HSE06 run on NaCdSbS3 [C2/c], (110) surface, 8.5 Å film finished: electron affinity χ = 4.0 eV
r2SCAN run on SrTeO₄, (100) slab, ~8 Å thick, outermost O replaced by Se finished: electron affinity χ = 4.7 eV